Calculated properties

Compound & Symmetry & Case & Method & Remark & Result \\
\hline
ordered Ga0.75Al0.25P & P-43m & Al-site Sr (Sr_Al), atomically ordered alloy, growth limit most favourable to defect formation, strontium and aluminum chemical potentials of -2.39 and -1.25 eV, respectively, measured from the elements & r2SCAN with HSE06 band edges & not converged with the cell's size; not checked against measurements & defect formation energy ΔHD,q (q = +1, EF = EV) 3.54 eV; defect formation energy ΔHD,q (q = 0, EF = EV) 3.65 eV; defect formation energy ΔHD,q (q = -1, EF = EV) 4.39 eV; defect formation energy E^f for a mid-gap Fermi level 3.25 eV \\
adsorbate-free Mo(110) & - & band of the C-N stretch of NH bonded to C and two Mo (mixed with the bend of CH bonded to two C and two Mo; one mode per cell) at the reacting site after the step aniline → NHPh* + H* (aniline dissociates at a bond to H), 1.1 nm² supercell & r2SCAN+rVV10 & the product may have lower forms & mean internuclear distance r of the bonds taking part in the stretch 1.405 Å; Cartesian IFC between the bonded atoms in the bond direction 23.5 eV/Å²; proportion of the band due to the named motion 54 % \\